compound & space group & case & method & remark & result \\
\hline
C & Fd-3m & interstitial Ar & DD-RSH-CAM & the carriers may be the host's own; a lower state may be missing; this method missed its lab check & highest thermodynamically stable charge state 2 e; q$_{min}$ (lowest stable charge state) 0.00 e \\
quartz (silicon dioxide) & P3$_2$21 & Br incorporated on the O sublattice & DD-RSH-CAM & this method missed its lab check & highest thermodynamically stable charge state 1 e; q$_{min}$ (lowest stable charge state) -1 e \\
Si2ON2 & Cmc21 & interstitial Fe & DD-RSH-CAM & a lower state may be missing; this method missed its lab check & highest thermodynamically stable charge state 2 e \\
2H-tungsten diselenide & - & Cl incorporated on the Se sublattice & DD-RSH-CAM & a further charge may be stable; this method missed its lab check & highest thermodynamically stable charge state 1 e; q$_{min}$ (lowest stable charge state) 0.00 e \\
monoclinic hafnia & P2$_1$/c & H incorporated on the O sublattice, substitutional on Wyckoff letter e (multiplicity 4), CN(Hf) = 3, CN(O) = 1, overall mean neighbour distance 2.19 Å & r2SCAN with HSE06 band edges & this method missed its lab check & highest thermodynamically stable charge state 1 e; q$_{min}$ (lowest stable charge state) -1 e \\
c-silicon & - & substitutional Se atom & r2SCAN with HSE06 band edges & a further charge may be stable & highest thermodynamically stable charge state 2 e; q$_{min}$ (lowest stable charge state) 0.00 e \\
rhombohedral Sb2Te3 & R-3m & Cu on Sb's site & DD-RSH-CAM & a further charge may be stable; this method missed its lab check & highest thermodynamically stable charge state 0.00 e; q$_{min}$ (lowest stable charge state) -2 e \\
zinc-blende indium(III) phosphide & - & interstitial Au & r2SCAN+rVV10 with HSE06 band edges & a lower state may be missing & highest thermodynamically stable charge state 1 e; q$_{min}$ (lowest stable charge state) 0.00 e \\
ferroelectric LN & - & Ru incorporated on the Nb sublattice & DD-RSH-CAM & a further charge may be stable & highest thermodynamically stable charge state 3 e; q$_{min}$ (lowest stable charge state) -3 e \\
alpha-quartz germania & - & Sb incorporated on the Ge sublattice & r2SCAN with HSE06 band edges & a further charge may be stable; this method missed its lab check & highest thermodynamically stable charge state 1 e; q$_{min}$ (lowest stable charge state) -1 e \\
zinc-blende aluminum arsenide & F-43m & Sn incorporated on the Al sublattice & DD-RSH-CAM & a lower state may be missing; a further charge may be stable; this method missed its lab check & highest thermodynamically stable charge state 1 e \\
wurtzite AlN & P63mc & interstitial Ag & DFT-HSE06 & a lower state may be missing; a further charge may be stable; this method missed its lab check & highest thermodynamically stable charge state 2 e; q$_{min}$ (lowest stable charge state) -1 e \\
bixbyite indium(III) oxide & Ia-3 & Nb incorporated on the In sublattice, Wyckoff 24d, CN = 6 (O), d$_{avg}$ = 2.19 Å & DD-RSH-CAM & a further charge may be stable & highest thermodynamically stable charge state 2 e; q$_{min}$ (lowest stable charge state) 0.00 e \\
YAl$_3$N$_4$ & Cm & Ge incorporated on the Y sublattice, alloy with ordered site occupancies & DD-RSH-CAM & this method missed its lab check & highest thermodynamically stable charge state 1 e; q$_{min}$ (lowest stable charge state) 0.00 e \\
HZO & P2$_1$ & F incorporated on the O sublattice, ordered alloy, 2a site coordinated by 2 Zr, 1 Hf and 1 O at an average distance of 2.21 Å & r2SCAN with HSE06 band edges & this method missed its lab check & highest thermodynamically stable charge state 1 e; q$_{min}$ (lowest stable charge state) -1 e \\
tetragonal BaTiO3 & P4mm & Y on Ti's site & DFT-HSE06 & the perfect host is probably unstable at 0 K; a further charge may be stable; not checked against measurements & highest thermodynamically stable charge state 0.00 e; q$_{min}$ (lowest stable charge state) -1 e \\